Calculated properties

With rev-vdW-DF2, we obtain for TaW2SnSe3S5 [#156] (+0.8% (0001) biaxial strain) (remark: doubtful: it includes the strain energy of another functional's geometry) an energy relative to the unstrained cell of -0.726 meV/atom.
With GFN1-xTB (tight binding), we obtain for molybdenum sulfide selenide (MoSeS) [#164] (-1.5% [11-20] uniaxial strain) (remark: doubtful: it relaxed to a cell whose proportions differ from the given one's by over 8%) an energy relative to the unstrained cell of 1.770 meV/atom and a uniaxial stress, positive in tension of -2.020 GPa.
Calculations on rock-salt PbSe [Fm-3m] (+1% biaxial strain in the (001) plane) with r2SCAN yield an energy relative to the unstrained cell of 2.294 meV/atom and a mean in-plane stress, positive in tension of 1.305 GPa.
Calculations on Li2CdSnS4 [Pmn21] (+3.6% biaxial strain in the (001) plane) with r2SCAN yield an energy relative to the unstrained cell of 13.37 meV/atom and a mean in-plane stress, positive in tension of 2.462 GPa.
With rigid-ion Morse (force field), we obtain for Sn3GeO8 [#121] (+1.2% (001) biaxial strain) an energy relative to the unstrained cell of 5.200 meV/atom and a mean in-plane stress, positive in tension of 6.072 GPa.
With SevenNet-0 (machine-learned potential), we obtain for a 2D sheet of vanadium diselenide (VSe2) (strained +1.6% along both in-plane axes) (remark: not the ground state) an energy relative to the unstrained cell of 2.234 meV/atom and a mean in-plane stress, positive in tension of 0.679 N/m.
Calculations on tungsten molybdenum nitride (WMo7N8) [#187] (uniaxially strained by -3% along [1-100], zero transverse strain) with PBEsol yield an energy relative to the unstrained cell of 19.65 meV/atom and a uniaxial stress, positive in tension of -21.76 GPa.
Calculations on a sheet of TiSTe (+3% uniaxial strain along a shortest lattice vector, other dimensions held) with PET-OMat-S (machine-learned potential) yield an energy relative to the unstrained cell of 4.640 meV/atom and a uniaxial stress, positive in tension of 1.370 N/m.
Calculations on graphite (C) [P63/mmc] (+1% biaxial strain in the (0001) plane) with LDA yield an energy relative to the unstrained cell of 6.091 meV/atom and a mean in-plane stress, positive in tension of 12.49 GPa.
Calculations on titanium nickel silicide (TiNiSi) [#216] (biaxially strained by -3.6% in the (110) plane, cell otherwise fixed) with PET-MAD-S 1.6 (machine-learned potential) yield an energy relative to the unstrained cell of 51.70 meV/atom and a mean in-plane stress, positive in tension of -17.87 GPa.
Calculations on WTaGeSi3 [#99] ([100]–[001] shear strain: +2.25%) with PET-OMat-S (machine-learned potential) yield an energy relative to the unstrained cell of 3.676 meV/atom and a shear stress of 3.566 GPa.
Calculations on tungsten trisulfide (WS3) [#221] (+4.5% (001) biaxial strain) with r2SCAN (remark: doubtful) yield an energy relative to the unstrained cell of 66.18 meV/atom.
With CHGNet 0.3.0 (machine-learned potential), we obtain for lead niobium zirconium oxide (Pb2NbZrO6) [#123] (+2% (001) biaxial strain) an energy relative to the unstrained cell of 10.68 meV/atom and a mean in-plane stress, positive in tension of 5.430 GPa.
Calculations on Al4PAs3 [Amm2] (+0.75% biaxial strain in the (001) plane) with PBEsol yield an energy relative to the unstrained cell of 0.852 meV/atom and a mean in-plane stress, positive in tension of 0.826 GPa.
With GFN1-xTB (tight binding), we obtain for WMo3S4Se4 [#156] (-1.2% (0001) biaxial strain) (remark: doubtful: it relaxed to a cell whose proportions differ from the given one's by over 8%) an energy relative to the unstrained cell of 3.134 meV/atom and a mean in-plane stress, positive in tension of -2.279 GPa.
With PBE, we obtain for rhombohedral LaAlO3 [R-3c] (+0.8% biaxial strain in the (0001) plane) an energy relative to the unstrained cell of 1.643 meV/atom and a mean in-plane stress, positive in tension of 3.221 GPa.